Calculated properties

crystal, space group, system, theory, remark, result
molybdenum thermal ALD on the Mo(111) surface by alternating MoCl₅ and NH₃ pulses, -, "doses: 10 Pa for 2 s then 100 Pa for 10 s, with 5 s purges", a mean-field microkinetic model on RPBE//rev-vdW-DF2 (worse than guessing on published processes), "this model missed its lab check; saturation is unsure, as dense layers rebuild the surface; no growth of Mo, with solid MoCl2 favoured; that may be false, as this functional puts deposition too far uphill", net Mo GPC at 100 °C 0.00 atoms/nm²
monoclinic hafnia, -, "beryllium replacing hafnium (Be_Hf), relaxed off-site Be, interstitial–vacancy-like configuration, defect charge -2", GGA-PBEsol, -, 7th shortest Be···O contact distance among O atoms adjacent to Be or to its initial position 3.04 Å; stretching constant k(Be–O) for the 7th nearest O among atoms neighboring Be or its starting site -0.8 eV/Å²
2H-tungsten diselenide, -, tin replacing selenium (Sn_Se), HSE06, a charge may not be stable, most positive thermodynamically stable charge state 1 e
InCuPt₂, P4/mmm, -, r²SCAN, -, lattice parameter along the a axis 4.0411 Å; c-axis length 3.7763 Å
gas-phase dissociative ionization e⁻ + AlH2(tBu) → AlH(tBu)⁺ + H + 2 e⁻, -, -, ωB97M-V//ωB97X-D3(BJ), not checked against measurements, thermodynamic threshold (T = 0 K) 9.88 eV
MoOCl₄ on the bare TiN(100) surface, -, "coverage 0.86 × 10¹⁴ cm⁻², molecular state", rev-vdW-DF2, "partly dissociated, with a bond stretched by over 18%", shortest adsorbate–surface O–Ti distance 1.92 Å
the reaction SiI3N(CH3)2* → N(CH3)2* + SiI3* on Si-terminated NbSi2(10-12), -, -, optB88-vdW//rev-vdW-DF2, "the same calculation in rev-vdW-DF2 missed its lab check; only an estimate, as no saddle converged; further bonds break past the saddle", forward activation barrier from the adsorbed reactant 0.05 eV; ETS − E(gas-phase reactant) -1.05 eV
amorphous In-Ga-Zn oxide (In:Ga:Zn = 5:1:3), -, "In atom (bonded to 5 O; 3.88 Å from the defect) at interstitial H (charge -1; as a hydroxyl; nearest metals Zn at 2.4 Å, In at 2.6 Å, In at 2.7 Å, In at 2.7 Å and In at 2.8 Å)", r²SCAN, "such values missed their lab check, which had only other elements; a learned potential made the glass; it may ionize in a larger cell; metals trap two of the electrons, and in HSE06 such forms are almost never as stable as charge +1", nuclear quadrupole interaction constant C_Q(¹¹⁵In) 172 MHz; EFG asymmetry parameter η 0.50
amorphous In-Ga-Zn oxide (In:Ga:Zn = 3:1:2), -, "In atom (bonded to 5 O at 2.04 to 2.18 Å), defect-free, quenched sample 5", r²SCAN, "such values missed their lab check, which had only other elements; a learned potential made the glass", nuclear quadrupole interaction constant C_Q(¹¹⁵In) -187 MHz; EFG asymmetry parameter η 0.29
reaction Ni(Cp)* → Ni(cyclo[CCHCHCHCH])* + H* on Ni/Si-terminated NiSi(111), -, -, rev-vdW-DF2, this method puts whole depositions too far uphill, "energy change of the surface reaction, each species adsorbed on its own -0.15 eV"
silicon (Si), -, "sodium interstitial (Naᵢ), defects of charge +1, ignoring scattering from mobile carriers", PBEsol (partly with r2SCAN force constants) + T-matrix and Boltzmann transport, the same calculation in r2SCAN missed its lab check on dopants that give free carriers, critical defect concentration for a 10% drop in κL at room temperature 2.2e+19 cm^-3; critical defect concentration for a 50% drop in κL at room temperature 4.1e+20 cm^-3
reaction TaNCl* + H* → TaN* + HCl* on N-terminated ε-TaN(10-11), -, -, RPBE//rev-vdW-DF2, "only an estimate, as no saddle converged; a reactant or product has no intact minimum", ΔE‡ from the separately adsorbed reactants 3.57 eV